Calculated properties

Co4ZrNbGe4 in Cmmm / DFT (LDA) / N(E) within ~0.4 eV of EF 0.751 states/eV per atom